First-principles data

According to DFT-r2SCAN, an O atom (bonded to 2 In and 1 Ga; 2.53 Å from the defect) at an O vacancy holding two H (charge +2; as one H on metal and a hydroxyl; the missing O was bonded to 2 Ga and 1 Zn; nearest metals Ga at 1.8 Å, Ga at 1.9 Å, Zn at 2.5 Å, Zn at 3.9 Å and Ga at 3.9 Å) in am-InGaZnO4 (remark: such values missed their lab check; a learned potential made the glass) has an oxygen-17 quadrupolar coupling C_Q of 4.33 MHz and a quadrupolar asymmetry of 0.58.